Calculated properties

| compound | space group | case | method | remark | substitution energy [eV] |
|---|---|---|---|---|---|
| tetragonal RbK2Mn2F7 | No. 139 | point defect Al_Mn, 1 in 4 | r2SCAN | not the ground state | -0.17 |
| PtNi$_3$Si$_4$ | P2$_1$/m | substitutional Sb on the Si site (Sb$_{\mathrm{Si}}$) (next to 6 Ni and 2 Si), 1 in 16 | HSE06 | - | 1.23 |
| CaLaPdCu | Amm2 | substitutional Y on the La site (Y$_{\mathrm{La}}$), 1 in 6 | HSE06 | doubtful: it includes the strain energy of another functional's geometry | -0.05 |
| Sr$_3$SiO$_5$ (strontium oxyorthosilicate) | P4/ncc | substitutional H on the O site (H$_{\mathrm{O}}$) (5-fold site), 1 in 20 | r2SCAN+D3(BJ)-ATM | - | 6.56 |
| Y$_2$IrRh | Fm-3m | substitutional Ni on the Ir site (Ni$_{\mathrm{Ir}}$), 1 in 8 | PBEsol | - | 0.89 |
| BaSr$_2$CaTe$_4$ | P2/m | substitutional Cl on the Te site (Cl$_{\mathrm{Te}}$) (next to 2 Ba, 1 Ca and 3 Sr), 1 in 16 | PET-OMat-S (machine-learned potential) | - | -0.77 |
| Zn5S2SeTe2 | Cm | Cl substituting for S (site 1 of 2), 1 in 6 | r2SCAN+D4+SOC | doubtful: it includes the strain energy of another functional's geometry | 1.77 |
| CsRbCd$_2$Sb$_2$ | P4mm | substitutional Si on the Sb site (Si$_{\mathrm{Sb}}$) (site 1 of 2), 1 in 8 | PET-MAD-S 1.6 (machine-learned potential) | - | 1.90 |
| Ag$_2$GeSiTe$_4$ | Fmm2 | substitutional Ga on the Ge site (Ga$_{\mathrm{Ge}}$), 1 in 4 | HSE06 | doubtful: it includes the strain energy of another functional's geometry | -0.43 |
| PuSe (plutonium selenide) | Fm-3m | substitutional Hf on the Pu site (Hf$_{\mathrm{Pu}}$), 1 in 16 | vdW-DF2 | doubtful: it includes the strain energy of another functional's geometry | 1.90 |
| CdZn$_3$S$_3$Se | P3m1 | substitutional Ga on the Cd site (Ga$_{\mathrm{Cd}}$) (next to 4 S), 1 in 8 | r2SCAN | - | 1.18 |
| Ba$_3$AlO$_5$ | I4/mcm | substitutional Y on the Ba site (Y$_{\mathrm{Ba}}$) (10-fold site), 1 in 24 | HSE06 | - | -3.68 |
| Ti4AuIn3 | P4/mmm | Sn substituting for In (site 2 of 2), 1 in 12 | r2SCAN+SOC | doubtful: it includes the strain energy of another functional's geometry | -0.03 |
| TiCrAs | P-62m | substitutional Al on the As site (Al$_{\mathrm{As}}$) (next to 6 Cr and 3 Ti), 1 in 9 | r2SCAN | doubtful: it relaxed to a cell whose proportions differ from the given one's by over 8% | -0.58 |
| Rb2LaBiSe4 | P2/m | Ge substituting for Bi, 1 in 4 | HSE06 | - | 1.77 |
| Ga$_7$PAs$_2$Sb$_4$ | Cm | substitutional Se on the As site (Se$_{\mathrm{As}}$) (site 2 of 2), 1 in 6 | r2SCAN+SOC | doubtful: it includes the strain energy of another functional's geometry | 0.20 |